We ran r²SCAN+rVV10 on the (10-1) facet of Cs(C2HO4)(C2H2O4)·2H2O (P-1) (terminated by O over 2 H) and found that its energy of occupied surface states above the valence band maximum is 0.20 eV and its mean in-plane tensile surface stress is 0.1 N/m.

We ran r²SCAN+U on the (10-10) facet of Bi1 Co1 O6 Se1 (P-31c) (terminated by a half-occupied layer of Bi2O4 over CoSe) and found that its energy of occupied surface states above the valence band maximum is 0.17 eV and its mean in-plane tensile surface stress is 0.0 N/m.

We ran r²SCAN+rVV10 on the (110) facet of cesium hexachlorogermanate (Fm-3m) (terminated by 2 Cl over Cs2GeCl2) and found that its energy of occupied surface states above the valence band maximum is 0.20 eV and its mean in-plane tensile surface stress is 0.0 N/m.

When the (110) facet of double perovskite Ba2MnMoO6 (Fm-3m) (terminated by 2 O over Ba2MnMoO2) is calculated with r²SCAN+U, the energy of occupied surface states above the valence band maximum is 0.42 eV and the mean in-plane tensile surface stress is 0.8 N/m.

When the (10-10) facet of Ge1 Na1 Nd3 S7 (P6_3) (terminated by S over S and Nd) is calculated with r²SCAN (remark: 4f levels left out), the energy of occupied surface states above the valence band maximum is 0.39 eV and the mean in-plane tensile surface stress is 0.9 N/m.

We ran r²SCAN on the (110) facet of O5 Sr1 Te1 Zn1 (C2/c) (terminated by SrO over Zn) and found that its energy of occupied surface states above the valence band maximum is 0.21 eV and its mean in-plane tensile surface stress is 0.7 N/m.

When the (110) facet of cadmium sulphate (Cmcm) (terminated by O over S and 2 O) is calculated with r²SCAN, the energy of occupied surface states above the valence band maximum is 1.09 eV and the mean in-plane tensile surface stress is 0.0 N/m.

We ran r²SCAN on the (10-10) facet of In1 La1 O6 Te1 (P-31c) (terminated by In (out of InTeO2) over 2 O, TeO2 (out of InTeO2) and 2 O) and found that its energy of occupied surface states above the valence band maximum is 0.27 eV, its surface LUMO depth below the bulk conduction band minimum is 0.54 eV and its mean in-plane tensile surface stress is 0.4 N/m.

When the (21-30) facet of 6H-zinc(II) selenide (terminated by ZnSe over ZnSe) is calculated with r²SCAN, the energy of occupied surface states above the valence band maximum is 0.83 eV and the mean in-plane tensile surface stress is 0.1 N/m.

When the (110) surface of wolframite-type MgWO4 (P2/c) (ending in 2 O over MgW) is calculated with r²SCAN, the energy of occupied surface states above the valence band maximum is 0.13 eV and the mean in-plane tensile surface stress is 1.3 N/m.

We ran r²SCAN on the (10-11) surface of corundum-type Mg4Ta2O9 (P-3c1) (ending in O (out of 3 O) over Mg (out of Mg2Ta), O (out of 3 O), 2 O (out of 3 O), MgTa (out of Mg2Ta), 2 O (out of 3 O) and Mg2Ta) and found that its energy of occupied surface states above the valence band maximum is 0.78 eV and its mean in-plane tensile surface stress is -0.4 N/m.

When the (101) facet of N3 Sc1 Y2 (Immm) (terminated by YN over ScN) is calculated with r²SCAN, the energy of occupied surface states above the valence band maximum is 0.22 eV and the mean in-plane tensile surface stress is 1.0 N/m.

When the (110) facet of zinc gallate (Imma) (terminated by a half-occupied layer of Ga over ZnGaO4) is calculated with r²SCAN, the energy of occupied surface states above the valence band maximum is 0.33 eV and the mean in-plane tensile surface stress is 0.4 N/m.

When the (131) facet of Hf2 Mg3 N6 Zr1 (C2/m) (terminated by Hf2 Mg3 N6 Zr1 over Hf2 Mg3 N6 Zr1) is calculated with r²SCAN, the energy of occupied surface states above the valence band maximum is 0.12 eV and the mean in-plane tensile surface stress is 3.2 N/m.

We ran r²SCAN on the (100) facet of Ca1 Mo2 O8 Sr1 (I-4m2) (terminated by 2 O over SrCaMo2O4) and found that its energy of occupied surface states above the valence band maximum is 0.30 eV and its mean in-plane tensile surface stress is 0.6 N/m.

When the (10-1) facet of Au1 Bi3 O6 (P2/m) (terminated by a half-occupied layer of Bi over 2 O) is calculated with r²SCAN, the energy of occupied surface states above the valence band maximum is 0.10 eV and the mean in-plane tensile surface stress is 0.2 N/m.

We ran r²SCAN on the (101) facet of Ag1 Al1 Cd2 S4 (I-42m) (terminated by a half-occupied layer of Ag over S) and found that its energy of occupied surface states above the valence band maximum is 0.16 eV and its mean in-plane tensile surface stress is -0.2 N/m.

When the (10-10) facet of Ba1 Mg1 Na2 O8 P2 (P-3) (terminated by a half-occupied layer of BaMg over O) is calculated with r²SCAN, the energy of occupied surface states above the valence band maximum is 0.13 eV and the mean in-plane tensile surface stress is -0.3 N/m.

We ran r²SCAN on the (110) facet of Cs2 F6 In1 Na1 (Fm-3m) (terminated by 2 F over Cs2NaInF2) and found that its energy of occupied surface states above the valence band maximum is 0.78 eV and its mean in-plane tensile surface stress is 0.0 N/m.

We ran r²SCAN+rVV10 on the (110) facet of olivine-type Ca2GeS4 (terminated by S over S) and found that its energy of occupied surface states above the valence band maximum is 1.84 eV, its surface LUMO depth below the bulk conduction band minimum is 0.13 eV and its mean in-plane tensile surface stress is 0.4 N/m.

We ran r²SCAN+U on the (0001) facet of barium manganate(V) (R-3m) (terminated by Ba over 3 O) and found that its energy of occupied surface states above the valence band maximum is 0.25 eV and its mean in-plane tensile surface stress is 0.6 N/m.

When the (01-12) facet of F6 Ga1 Rh1 (R-3) (terminated by F over 2 F) is calculated with r²SCAN, the energy of occupied surface states above the valence band maximum is 0.73 eV, the surface LUMO depth below the bulk conduction band minimum is 0.15 eV and the mean in-plane tensile surface stress is 0.6 N/m.

We ran r²SCAN on the (22-1) facet of monoclinic KYW (terminated by a half-occupied layer of O over O, KWO, a half-occupied layer of O and YO) and found that its energy of occupied surface states above the valence band maximum is 0.24 eV and its mean in-plane tensile surface stress is 0.5 N/m.

We ran r²SCAN on the (10-12) facet of magnetoplumbite-type strontium hexaluminate (terminated by O (out of AlO) over a half-occupied layer of Al, AlO, O, 3 Al, Al2O8, O, 5 O, Sr, Al (out of AlO) and Al3O2) and found that its energy of occupied surface states above the valence band maximum is 1.83 eV, its surface LUMO depth below the bulk conduction band minimum is 2.03 eV and its mean in-plane tensile surface stress is 0.5 N/m.